First-principles data

Task: estimate the r2SCAN result for Ag2CdGeS2Se2 in Fmm2.
Answer: formation energy from the elements -0.41 eV/atom

Q: What does MACE-MPA-0 (machine-learned potential) give for HfTiAg in P4/mmm?
A: The formation energy from the elements is -0.07 eV/atom.

Task: estimate the r2SCAN result for In2SnS in Pmn21.
Answer: formation energy from the elements -0.27 eV/atom

Task: estimate the PBEsol result for NiRhF6 in P-3.
Answer: formation energy from the elements -1.56 eV/atom

Q: What does HSE06 give for Sr6SnO8 in Fm-3m?
A: The formation energy from the elements is -2.63 eV/atom.

Task: estimate the LDA result for Nb3Se2Te4 in P-6m2 (remark: doubtful: it includes the strain energy of another functional's geometry).
Answer: formation energy from the elements -0.56 eV/atom

Q: What does LDA give for YRu2GeP in I4mm (remark: doubtful: it includes the strain energy of another functional's geometry)?
A: The formation energy from the elements is -0.94 eV/atom.

Q: What does vdW-DF2 give for CuAl4Sb4Te in Cm (remark: doubtful: it includes the strain energy of another functional's geometry)?
A: The formation energy from the elements is -0.21 eV/atom.

Q: What does optB86b-vdW give for Ca3SnNb2O9 in P-3m1 (remark: doubtful: it includes the strain energy of another functional's geometry)?
A: The formation energy from the elements is -2.73 eV/atom.

Q: What does PBEsol give for GdSiO in C2/m?
A: The formation energy from the elements is -2.22 eV/atom.

Q: What does PET-OMat-S (machine-learned potential) give for Mg3Cu3Sb4 in P-43m?
A: The formation energy from the elements is 0.00 eV/atom.

Task: estimate the r2SCAN result for Ta2Mo4C3 in C2/m (C2/m configuration, 39% heteroatomic pairs).
Answer: formation energy from the elements -0.32 eV/atom

Q: What does MACE-MPA-0 (machine-learned potential) give for B2 TiPt in Pm-3m?
A: The formation energy from the elements is -0.79 eV/atom.

Task: estimate the PBEsol result for In3GaAs2Sb2 in Amm2.
Answer: formation energy from the elements -0.11 eV/atom

Task: estimate the MACE-MPA-0 (machine-learned potential) result for PbCd4SSe4 in R3m.
Answer: formation energy from the elements -0.49 eV/atom

Task: estimate the MACE-MPA-0 (machine-learned potential) result for vanadium-gallium in P63/mmc.
Answer: formation energy from the elements -0.13 eV/atom

Q: What does r2SCAN give for K2NiH4 in I4/mmm?
A: The formation energy from the elements is -0.26 eV/atom.

Q: What does MACE-MPA-0 (machine-learned potential) give for Sc2FeAl4Sn2 in I4/mmm?
A: The formation energy from the elements is -0.45 eV/atom.

Task: estimate the PBEsol result for Co10CuRu in Cm.
Answer: formation energy from the elements 0.09 eV/atom

Task: estimate the PBEsol result for MnFe4Pt3Ni4 in Pmmm.
Answer: formation energy from the elements -0.13 eV/atom

Q: What does PBEsol+D3 give for AuGaTeSe in P4mm (remark: doubtful: it includes the strain energy of another functional's geometry)?
A: The formation energy from the elements is -0.20 eV/atom.

Q: What does MS1 give for Sr2CaSnO in P4/mmm?
A: The formation energy from the elements is -1.57 eV/atom.

Q: What does OFR2 give for Ag3CuRu2 in Amm2 (remark: doubtful: it includes the strain energy of another functional's geometry)?
A: The formation energy from the elements is 0.57 eV/atom.

Task: estimate the LDA result for Ca3Zn2As4 in C2/m.
Answer: formation energy from the elements -0.92 eV/atom